Calculated properties

1. Sr₃Sc₂O₅Te (space group P4/mmm, tetragonal): MACE-MPA-0 (machine-learned potential) bulk modulus B0 83 GPa
2. EuZnCuGa₂ (space group I2₁2₁2₁, orthorhombic): PET-OMat-S (machine-learned potential) bulk modulus B0 62 GPa
3. Bi2O2BrI (space group P4mm): rVV10 bulk modulus B0 39 GPa
4. MnCoAl (space group P4/nmm): MACE-MPA-0 (machine-learned potential) bulk modulus B0 166 GPa